| crystal | system | method | mean Ti-N bond length [Å] | mean Ti-C bond length [Å] | shortest intermolecular C-H contact [Å] | shortest intermolecular N-H contact [Å] | shortest intermolecular H-H contact [Å] |
|---|---|---|---|---|---|---|---|
| solid Ti(C15H21N3Si)(NMe2)2 (C15H21N3Si has SMILES Cc1c(C)c(C)[c-]([Si](C)(C)[N-]c2ncccn2)c1C) | crystal of discrete molecules packed in P21/c, 8 f.u. in the primitive cell | rev-vdW-DF2 | 1.968 | 2.410 | 2.67 | 2.63 | 2.17 |